Crystal & Space group & Functional & Result \\
\hline
Zr2NbGe & P4/mmm, tetragonal & r2SCAN & elastic stiffness constant C11 178 GPa; elastic stiffness constant C12 121 GPa; elastic stiffness constant C13 87.2 GPa; elastic stiffness constant C33 206 GPa; elastic stiffness constant C44 61.1 GPa; elastic stiffness constant C66 47.2 GPa \\
Y5RuAu2 & Pbam & r2SCAN & Y 4d projected DOS at the Fermi level (states/eV per Y atom) 0.81; Ru 4d projected DOS at the Fermi level (states/eV per Ru atom) 0.19; Au 5d projected DOS at the Fermi level (states/eV per Au atom) 0.062 \\
Rh8Pt2Sn & C2/m & r2SCAN & volume per atom 14 Å^3/atom \\
Ca8NiPd2 & Cm, monoclinic & r2SCAN & E_form -0.2 eV atom⁻¹ \\
Ba3Au9Sn2 & Immm, orthorhombic & r2SCAN & spectral width of the indefinite-permittivity range 0.00 eV; average interband ε₂ between 800 and 2500 nm 42 \\
C10H16N4O5 & C2/c, monoclinic & r2SCAN+rVV10 shifted to the HSE06 gap & E_onset (direct absorption, α = 1/μm) 5.05 eV; theoretical energy difference ΔE (absorption onset minus band gap) 0.13 eV; E_onset (direct absorption, α = 10/μm) 5.85 eV; optical absorption coefficient for vertical transitions at a wavelength of 589 nm 0.00 per μm; η_max of an ideal 0.5 μm thick solar cell (direct transitions only) 0.0 % \\
Mg2CuAu5 & Pbam, orthorhombic & r2SCAN & E_form -0.4 eV atom⁻¹ \\
PtO2 & P63mc, hexagonal & r2SCAN+rVV10 & elastic stiffness constant C11 391 GPa; elastic stiffness constant C12 117 GPa; elastic stiffness constant C13 37.2 GPa; elastic stiffness constant C33 60.0 GPa; elastic stiffness constant C44 21.5 GPa \\